Computed values

Q: What does ωB97M-V//ωB97X-D3(BJ) give for the dissociative attachment process e + SnO(OH)2 → O⁻ + Sn(OH)2 in the gas phase (remark: not checked against measurements)?
A: The thermochemical threshold at 0 K is 0.83 eV.

Task: estimate the CCSD(T)//ωB97X-D3(BJ) result for the reaction MoBr(CO)2(g) + e⁻ → Mo(CO)2⁺(g) + Br(g) + 2e⁻ (remark: not checked against measurements; a large triples correction; a ground state's spin is unsure).
Answer: thermochemical threshold at 0 K 10.53 eV

Q: What does B2GP-PLYP-D3(BJ)//ωB97X-D3(BJ) give for the gas-phase dissociative electron attachment e⁻ + MeCHO → CH2CHO⁻ + H (parent molecule: acetaldehyde) (remark: not checked against measurements)?
A: The thermochemical threshold at 0 K is 2.20 eV.

Q: What does ωB97M-V//ωB97X-D3(BJ) give for the gas-phase dissociative ionization e⁻ + Bi(OMe) → Bi + OCH3⁺ (rearranged) + 2 e⁻ (remark: not checked against measurements)?
A: The thermochemical threshold at 0 K is 9.34 eV.

Task: estimate the CCSD(T)//ωB97X-D3(BJ) result for the gas-phase dissociative ionization e⁻ + SiCl2(OH) → SiCl(OH)⁺ + Cl + 2 e⁻ (remark: not checked against measurements).
Answer: thermochemical threshold at 0 K 12.09 eV

Q: What does r²SCAN-D4//ωB97X-D3(BJ) give for the gas-phase dissociative ionization e⁻ + MoMe5 → MoMe4 + CH3⁺ + 2 e⁻ (remark: not checked against measurements)?
A: The thermochemical threshold at 0 K is 11.30 eV.

Q: What does r²SCAN-D4//ωB97X-D3(BJ) give for the gas-phase dissociative ionization e⁻ + RhCp → Rh + Cp⁺ + 2 e⁻ (remark: not checked against measurements; a ground state's spin is unsure; an atom's spin-orbit lowering may be too small)?
A: The thermochemical threshold at 0 K is 11.31 eV.

Task: estimate the r²SCAN-D4//ωB97X-D3(BJ) result for the gas-phase dissociative ionization e⁻ + AlMe2(OiPr) → AlMe(OiPr)⁺ + CH3 + 2 e⁻ (remark: not checked against measurements).
Answer: thermochemical threshold at 0 K 9.64 eV

Q: What does r²SCAN-D4//ωB97X-D3(BJ) give for the gas-phase dissociative ionization e⁻ + Ru(chd)(CO)2 → Ru(CO)2 + chd⁺ + 2 e⁻ (chd: 1,3-cyclohexadiene) (remark: not checked against measurements)?
A: The thermochemical threshold at 0 K is 10.54 eV.

Task: estimate the ωB97M-V//ωB97X-D3(BJ) result for the gas-phase dissociative electron attachment e⁻ + GeH2(OH2) → GeH(OH2)⁻ (as loosely held pieces) + H (remark: not checked against measurements).
Answer: thermochemical threshold at 0 K 1.95 eV

Q: What does B2GP-PLYP-D3(BJ)//ωB97X-D3(BJ) give for the gas-phase ion-pair formation e⁻ + C2H → CH⁺ + C⁻ + e⁻ (parent molecule: ethynyl radical) (remark: not checked against measurements)?
A: The thermochemical threshold at 0 K is 17.09 eV.

Q: What does ωB97M-V//ωB97X-D3(BJ) give for the gas-phase dissociative electron attachment e⁻ + Ru(allyl)I(CO)2 → Ru(allyl)I(CO)⁻ + CO (remark: not checked against measurements)?
A: The thermochemical threshold at 0 K is -0.75 eV.

Q: What does B2GP-PLYP-D3(BJ)//ωB97X-D3(BJ) give for the PtCl2(CO)⁻ + CO⁺ ion-pair channel of gas-phase PtCl2(CO)2 under electron impact (remark: not checked against measurements)?
A: The thermochemical threshold at 0 K is 12.72 eV.

Task: estimate the B2GP-PLYP-D3(BJ)//ωB97X-D3(BJ) result for the dissociative attachment process e + GeH2F → F⁻ + GeH2 in the gas phase (remark: not checked against measurements).
Answer: thermochemical threshold at 0 K 0.89 eV

Task: estimate the r²SCAN-D4//ωB97X-D3(BJ) result for the gas-phase reaction e + CHF2CF2CH2F → CHF2CF2CH2⁺ + F + 2e with rearrangement of the fragment ion (parent molecule: 1,1,2,2,3-pentafluoropropane).
Answer: thermochemical threshold at 0 K 12.44 eV

Task: estimate the ωB97M-V//ωB97X-D3(BJ) result for the dissociative attachment process e + SiH3(SH) → H⁻ + SiH2(SH) in the gas phase (remark: not checked against measurements).
Answer: thermochemical threshold at 0 K 3.07 eV